DFT results

| formula | space group | method | result |
|---|---|---|---|
| monoclinic Mg4In3Ga2 | C2/m, no. 12 | r2SCAN | elastic constant (C44) 12.1 GPa; elastic constant (C55) 28.6 GPa; elastic constant (C66) 14.0 GPa; elastic constant (C15) -4.6 GPa; elastic constant (C25) 4.3 GPa; elastic constant (C35) 10.6 GPa |
| orthorhombic Ba2ZnAs2 | Ibam, no. 72 | r²SCAN+rVV10 | elastic constant (C11) 78.1 GPa; elastic constant (C12) 26.1 GPa; elastic constant (C13) 24.6 GPa; elastic constant (C22) 86.9 GPa; elastic constant (C23) 17.3 GPa; elastic constant (C33) 87.5 GPa |
| triclinic MoC4O4F6 | P-1, no. 2 | r²SCAN+U+rVV10 | elastic constant (C44) 7.8 GPa; elastic constant (C55) 11.0 GPa; elastic constant (C66) 8.4 GPa; elastic constant (C14) -1.2 GPa; elastic constant (C15) 3.8 GPa; elastic constant (C16) 0.6 GPa |
| triclinic NaSCN·2H2O | P-1, no. 2 | r²SCAN+rVV10 | elastic constant (C11) 29.3 GPa; elastic constant (C12) 12.3 GPa; elastic constant (C13) 12.0 GPa; elastic constant (C22) 28.9 GPa; elastic constant (C23) 14.3 GPa; elastic constant (C33) 34.4 GPa |
| monoclinic Zr2Se3 | C2/c, no. 15 | r2SCAN | elastic constant (C11) 133 GPa; elastic constant (C12) 41.2 GPa; elastic constant (C13) 54.0 GPa; elastic constant (C22) 146 GPa; elastic constant (C23) 59.5 GPa; elastic constant (C33) 125 GPa |
| Sr2InMoO6 | P21/c | r²SCAN+U | elastic constant (C11) 237 GPa; elastic constant (C12) 120 GPa; elastic constant (C13) 119 GPa; elastic constant (C22) 228 GPa; elastic constant (C23) 103 GPa; elastic constant (C33) 257 GPa |
| SrMgIn | Pnma | r2SCAN | elastic constant (C11) 56.4 GPa; elastic constant (C12) 22.6 GPa; elastic constant (C13) 20.8 GPa; elastic constant (C22) 63.5 GPa; elastic constant (C23) 25.9 GPa; elastic constant (C33) 46.1 GPa |
| monoclinic Sc4SiSeS2 | P2/m, no. 10 | r2SCAN | elastic constant (C46) 19.1 GPa |